Crystal	Symmetry	System	Functional	Result
orthorhombic Ti2TaAl3	No. 65	-	GGA-PBEsol	softest optical mode frequency at q = 0 (negative if unstable) 189.8 cm^-1; λe-ph 0.465; conduction-electron mean free path at room temperature 6.096 nm
trigonal ZrTiNbN3	No. 156	-	HSE06 hybrid DFT	softest optical mode frequency at q = 0 (negative if unstable) 151.9 cm^-1
monoclinic Ca2TaN3	No. 15	-	HSEsol	softest optical mode frequency at q = 0 (negative if unstable) 108.3 cm^-1
trigonal Pd3AgCu2	No. 164	+1.2% shear, axes [11-20] and [0001]	EAM (force field)	softest optical mode frequency at q = 0 (negative if unstable) 41.23 cm^-1
rhombohedral Al7P4Sb3	No. 160	-	GGA-PBEsol	softest optical mode frequency at q = 0 (negative if unstable) 33.95 cm^-1
orthorhombic IrRhAl2	No. 67	-	BEEF-vdW	softest optical mode frequency at q = 0 (negative if unstable) 23.34 cm^-1
monoclinic PbS (lead sulfide)	No. 11	-	GGA-PBEsol	softest optical mode frequency at q = 0 (negative if unstable) 33.38 cm^-1
cubic Zn6In2N	No. 225	-	GGA-PBEsol	softest optical mode frequency at q = 0 (negative if unstable) 48.76 cm^-1; λe-ph 0.748; conduction-electron mean free path at room temperature 6.060 nm
InGa2TeSe2	P3m1	-	rVV10	softest optical mode frequency at q = 0 (negative if unstable) 15.55 cm^-1
monoclinic TlSbF4	No. 5	under biaxial strain of +2% in the (001) plane	HISS	softest optical mode frequency at q = 0 (negative if unstable) 38.23 cm^-1
Cd2Zn3S2Se3	Imm2	-2.25% uniaxial strain along [010], other dimensions held	r2SCAN meta-GGA	softest optical mode frequency at q = 0 (negative if unstable) 30.42 cm^-1; mean high-frequency relative permittivity 6.118; mean long-wavelength refractive index 2.473
rhombohedral LaCuAs2	No. 166	-	r2SCAN meta-GGA	softest optical mode frequency at q = 0 (negative if unstable) 93.37 cm^-1